Compound  Space group  System  Theory  Remark  Change in the rigid work of separation per P atom (from the pure crystal's) [eV]  Peak traction (in rigid separation) [GPa]  Relative change in the peak traction (from the pure crystal's) [%]
AlN  P63mc  cleavage through a sheet of P on N sites in the (10-10) plane, wurtzite structure, 1.62 P per nm² or 1 per 4 primitive cells of the plane, neutral cell, cut between atomic planes 1.79 Å apart, with Al and N outermost on both sides  r²SCAN  not checked against measurements  -1.81  42.0  -5.6